| formula | space group | theory | total energy with respect to the CuPt structure type [meV atom⁻¹] |
|---|---|---|---|
| NiCu | P6̄m2, hexagonal | MEAM (force field) | 14.59 |